First-principles data

fluorinated m-HfO2(001) with 7.6 bridging F/nm², F atom (in C5HF6O2; bonded to C; F-C 1.33 Å; one of 3 alike) of reacted hexafluoroacetylacetone (enol) (split into C5HF6O2 (on Hf) and H (on O)), coverage 0.95 per nm²
functional: r²SCAN ΔSCF on r²SCAN+rVV10 geometries
remark: its lab check passed, but had no case like this; one of several forms of this termination; the surface is metastable, as it has a lower form; other products may be lower
F 1s core ionization energy (relative to the vacuum level of the surface with no adsorbate, calibrated using one experimental peak): 693.81 eV

bare anatase TiO2(101), F atom (bonded to Si, and to Ti of the surface; one of 2 alike) of intact adsorbed SiF4, coverage 0.86 per nm²
functional: PBEsol ΔSCF on r²SCAN+rVV10 geometries
remark: its lab check passed, but had no case like this; at best metastable, as a reacted form is lower
F 1s core ionization energy (relative to the vacuum level of the surface with no adsorbate, calibrated using one experimental peak): 691.25 eV

hydroxylated monoclinic ZrO2 (-111) facet with 4.5 μ-OH groups per nm², F atom (bonded to W, and to Zr of the surface; one of 3 alike) of intact adsorbed WF6, coverage 0.75 per nm²
functional: r²SCAN ΔSCF on r²SCAN+rVV10 geometries
remark: its lab check passed, but had no case like this; a bond of the surface opens
F 1s core ionization energy (relative to the vacuum level of the surface with no adsorbate, calibrated using one experimental peak): 689.76 eV

clean Cu(100), F atom (bonded to 2 Cu of the surface) of adsorbed atomic F, coverage 0.99 per nm²
functional: RPBE ΔSCF on r²SCAN+rVV10 geometries
remark: its lab check passed, but had no case like this
F 1s binding energy (referenced to the Fermi level, calibrated to one measured line): 682.83 eV

clean (10-10) surface of wurtzite ZnO, F atom (in F5Mo; bonded to Mo; F-Mo 1.85 Å; one of 2 alike) of reacted MoF6 (split into F5MoO (with O from the slab, on Zn) and F (on Zn)), coverage 0.75 per nm²
functional: r²SCAN ΔSCF on r²SCAN+rVV10 geometries
remark: its lab check passed, but had no case like this; other products may be lower; less sure, as electrons probably drifted into a level that the hole pulls down
F 1s core ionization energy (relative to the vacuum level of the surface with no adsorbate, calibrated using one experimental peak): 690.53 eV

AlN(10-10), with one OH on each top Al and one H on each top N, F atom (in F5W; bonded to W; one of 5 alike) of the adsorbed product of the step O-H* + WF6 → O-WF5* + HF, coverage 1.08 per nm²
functional: PBEsol ΔSCF on r²SCAN+rVV10 geometries
remark: its lab check passed, but had no case like this; the surface is metastable, as it has a lower form; the product may have lower forms
F 1s core ionization energy (relative to the vacuum level of the surface with no adsorbate, calibrated using one experimental peak): 690.81 eV

a-SiO2/a-InGaZnO4 stack (model 2), added F atom (bonded to 1 Si at 1.92 Å and 1 In at 2.19 Å with an angle of 100°; 1.4 Å into the amorphous SiO2 from the interface) at an O vacancy with added 2 F (charge 0; 1.8 Å into the amorphous SiO2 from the interface) in a stack
functional: PBEsol ΔSCF on HSE06 geometries
remark: atoms' shifts narrowly missed their lab check; one small model of the interface
F 1s photoelectron binding energy E_b (from the a-InGaZnO4 valence-band top, scale anchored to one experimental line): 683.10 eV

pristine MgO(100), F atom (bonded to C; F-C 1.37 Å) of intact adsorbed hexafluorobutadiene, coverage 0.71 per nm²
functional: HSE06 ΔSCF on r²SCAN+rVV10 geometries
remark: its lab check passed, but had no case like this; at best metastable, as a reacted form is lower
F 1s core ionization energy (relative to the vacuum level of the surface with no adsorbate, calibrated using one experimental peak): 690.92 eV

H–Ge(100)(2×1) with one Ge–H bond per dimer atom, F atom (bonded to Ge of the surface; F-surface Ge 1.79 Å) of reacted XeF2 (split into Xe (with no bond to the surface) and 2 × F (on Ge)), coverage 0.78 per nm²
functional: PBEsol ΔSCF on r²SCAN+rVV10 geometries
remark: its lab check passed, but had no case like this; other products may be lower
F 1s core ionization energy (relative to the vacuum level of the surface with no adsorbate, calibrated using one experimental peak): 689.15 eV

clean Pd(111), F atom (bonded to 3 Pd of the surface; one of 2 alike) of reacted ClF3 (split into Cl (on Pd) and 3 × F (on Pd)), coverage 0.95 per nm²
functional: RPBE ΔSCF on r²SCAN+rVV10 geometries
remark: its lab check passed, but had no case like this; other products may be lower
F 1s binding energy (referenced to the Fermi level, calibrated to one measured line): 681.94 eV

bare hexagonal La2O3(0001) surface, F atom (in F5Mo; bonded to Mo, and to 2 La of the surface; F-Mo 1.93 Å, F-surface La 2.84 to 2.87 Å; one of 2 alike) of reacted MoF6 (split into F5MoO (with O from the slab, on La) and F (on La)), coverage 0.83 per nm²
functional: PBEsol ΔSCF on r²SCAN+rVV10 geometries
remark: its lab check passed, but had no case like this; other products may be lower; a little less sure, as it converged slowly
F 1s core ionization energy (relative to the vacuum level of the surface with no adsorbate, calibrated using one experimental peak): 690.76 eV

pristine GaAs(110), F atom (bonded to B; F-B 1.34 Å) of intact adsorbed BF3, coverage 0.74 per nm²
functional: r²SCAN ΔSCF on r²SCAN+rVV10 geometries
remark: its lab check passed, but had no case like this
F 1s core ionization energy (relative to the vacuum level of the surface with no adsorbate, calibrated using one experimental peak): 690.97 eV

bare Al(111), F atom (in F5W; bonded to W; F-W 1.90 Å) of the adsorbed product of the step WF6 → WF5* + F*, coverage 0.91 per nm²
functional: PBEsol ΔSCF on r²SCAN+rVV10 geometries
remark: its lab check passed, but had no case like this; the product may have lower forms
F 1s binding energy (referenced to the Fermi level, calibrated to one measured line): 683.34 eV

Ru(0001) with a quarter monolayer of atomic oxygen adsorbed at hcp hollows in a (2×2) arrangement, F atom (in F5W; bonded to W; F-W 1.87 Å) of the adsorbed product of the step WF6 → WF5* + F*, coverage 0.99 per nm²
functional: PBEsol ΔSCF on r²SCAN+rVV10 geometries
remark: its lab check passed, but had no case like this; the product may have lower forms
F 1s binding energy (referenced to the Fermi level, calibrated to one measured line): 684.15 eV

SiO2-on-silicon system with (001) substrate orientation, added F atom (bonded to 1 Si at 1.58 Å; 3.0 Å into the amorphous SiO2 from the interface) at a regular Si-Si bond with added 2 F (charge 0; 1.1 Å into the amorphous SiO2 from the interface) in a stack
functional: r²SCAN ΔSCF on HSE06 geometries
remark: atoms' shifts narrowly missed their lab check; one small model of the interface; atoms move off their sites
F 1s BE (vs. Si VBM, calibrated to one measured peak): 686.23 eV

Si(100)-(2×1), with one OH and one H on each dimer, and every OH on the same side of the row, F atom (bonded to Ta; F-Ta 1.90 Å; one of 4 alike) of intact adsorbed TaF5, coverage 0.85 per nm²
functional: r²SCAN ΔSCF on r²SCAN+rVV10 geometries
remark: its lab check passed, but had no case like this; the surface is metastable, as it has a lower form
F 1s core ionization energy (relative to the vacuum level of the surface with no adsorbate, calibrated using one experimental peak): 689.86 eV

clean Ta(110), F atom (bonded to 2 Ta of the surface) of reacted NF3 (split into N (on Ta) and 3 × F (on Ta)), coverage 0.81 per nm²
functional: RPBE ΔSCF on r²SCAN+rVV10 geometries
remark: its lab check passed, but had no case like this; other products may be lower
F 1s binding energy (referenced to the Fermi level, calibrated to one measured line): 684.73 eV

clean α-Al2O3(0001) surface, F atom (bonded to Ti) of intact adsorbed TiF4, coverage 0.73 per nm²
functional: PBEsol ΔSCF on r²SCAN+rVV10 geometries
remark: its lab check passed, but had no case like this; partly dissociated, with a bond stretched by over 18%; less sure, as electrons probably drifted into a level that the hole pulls down
F 1s core ionization energy (relative to the vacuum level of the surface with no adsorbate, calibrated using one experimental peak): 689.52 eV

Si0.5Ge0.5(100) passivated with OH on the Si end and H on the Ge end of every dimer, switching sides from one dimer to the next in the row, F atom (bonded to Ge of the surface; accepting an H bond from O) of reacted XeF2 (split into Xe (with no bond to the surface), F (on Ge) and F (on Si)), coverage 0.82 per nm²
functional: HSE06 ΔSCF on r²SCAN+rVV10 geometries
remark: its lab check passed, but had no case like this; one random arrangement of the alloy; other products may be lower
F 1s core ionization energy (relative to the vacuum level of the surface with no adsorbate, calibrated using one experimental peak): 688.87 eV

SiO2/GaN (polar faces), added F atom (bonded to 1 Ga at 1.76 Å; 0.9 Å into the amorphous SiO2 from the interface at the Ga face (0001) of GaN) at a Ga dangling bond (backed by three N) with added F (charge 0; at the interface at the Ga face (0001) of GaN) in a stack
functional: PBEsol ΔSCF on HSE06 geometries
remark: atoms' shifts narrowly missed their lab check; one small model of the interface
F 1s core-level energy below the GaN valence band maximum, with one-point calibration to experiment: 682.12 eV

(111)-oriented bixbyite In2O3 with a bare surface, F atom (bonded to 3 In of the surface) of reacted MoF6 (split into F5MoO (with O from the slab, on In) and F (on In)), coverage 0.56 per nm²
functional: PBEsol ΔSCF on r²SCAN+rVV10 geometries
remark: its lab check passed, but had no case like this; other products may be lower
F 1s core ionization energy (relative to the vacuum level of the surface with no adsorbate, calibrated using one experimental peak): 689.59 eV

F-covered α-cristobalite SiO2(101) (F coverage = 4.9 nm⁻²), surface F atom (bonded to Zr of the adsorbate; 0.4 Å above the adsorbate-free surface's top heavy atom) beside reacted Zr(NMe2)4 (split into C6H18FN3Zr (with F from the slab, on O and Si) and C2H6N (on Si)), coverage 0.61 per nm²
functional: PBEsol ΔSCF on r²SCAN+rVV10 geometries
remark: its lab check passed, but had no case like this; other products may be lower
F 1s core ionization energy (relative to the vacuum level of the surface with no adsorbate, calibrated using one experimental peak): 690.62 eV

orthorhombic Hf0.5Zr0.5O2 thin film between (111)-oriented TiN electrodes, added F atom (bonded to 1 Zr at 2.16 Å and 3 Ti at 2.20 to 2.24 Å; 1.1 Å outside the electrode's outer plane that the polarization points towards) at interstitial F (1.1 Å outside the electrode's outer plane that the polarization points towards) in a stack
functional: PBEsol ΔSCF on r²SCAN geometries
remark: atoms' shifts narrowly missed their lab check; one small model of the interface; the stack's own moments are left out; the oxide's binding energies are probably too high
F 1s BE (vs. E_F, calibrated to one measured line): 686.80 eV

bare C54-phase TiSi2(001), F atom (bonded to Si, and to Ti of the surface) of intact adsorbed SiF2, coverage 0.64 per nm²
functional: r²SCAN ΔSCF on r²SCAN+rVV10 geometries
remark: its lab check passed, but had no case like this; the thin slab distorts; the surface is metastable, as it has a lower form; a bond of the surface opens
F 1s binding energy (referenced to the Fermi level, calibrated to one measured line): 686.03 eV